Calculated properties

At the r2SCAN+rVV10 level, a surface Ru atom (bonded to H and 12 Ru; 2.1 Å below the adsorbate-free surface's top heavy atom; one of 3 alike) beside intact adsorbed SiH2(NEt2)2 on (0001) surface of ruthenium with every fcc hollow occupied by one hydrogen atom (adsorption density 0.63 nm⁻²) (remark: at best metastable, as a reacted form is lower) shows a ruthenium–hydrogen bond length of 2.01 Å, a minimum Ru–Ru bond length of 2.63 Å and a Ru-Ru bond length (max) of 2.82 Å.